Task: estimate the DFT (PBEsol) result for Se1 Te3 Zn4 (R3m).
Answer: onset of the high-absorption region (α ≥ 10/μm) 2.362 eV, reflectance at 589 nm 31.41 %, optical constant n at 589 nm 3.531, optical extinction coefficient at a wavelength of 589 nm 0.250, optical constant n at 193 nm 1.444 and optical extinction coefficient at a wavelength of 193 nm 2.475